crystal; symmetry; case; method; remark; result
bixbyite In2O3; -; Mo_In-Al_In complex, charge +1, spin 1, on the In site with 6 O at a mean 2.18 Å and the In site with 6 O at a mean 2.19 Å, about C1 symmetry, nucleus: Mo with 6 O at 2.01 to 2.17 Å, part of the defect and with the most spin; r2SCAN on HSE06 geometries; not checked against measurements; ⁹⁵Mo quadrupolar coupling constant CQ 7.14 MHz
tetragonal SrTiO3; I4/mcm; Mo on Ti's site, charge 0, spin 1, about C4h symmetry, nucleus: Mo with 6 O at 1.96 to 2.02 Å, part of the defect and with the most spin; HSE06; "not checked against measurements; some of the distortion may be the host's own"; "⁹⁵Mo quadrupolar coupling constant CQ 3.45 MHz; asymmetry of the EFG tensor 0.00"
rutile TiO2; -; Mo_Ti center, charge +1, spin 1/2, about Cs symmetry, nucleus: Mo with 6 O at 1.79 to 2.09 Å, part of the defect and with the most spin; r2SCAN on HSE06 geometries; "not checked against measurements; its structure isn't quite that of the measured centre"; ⁹⁵Mo quadrupolar coupling constant CQ -4.56 MHz
α-Al2O3; -; Mo_i center, charge +2, spin 1, about S6 symmetry, nucleus: Mo with 6 O at 2.07 Å and 2 Al at 2.30 Å, part of the defect and with the most spin; r2SCAN on HSE06 geometries; not checked against measurements; ⁹⁵Mo quadrupolar coupling constant CQ 1.23 MHz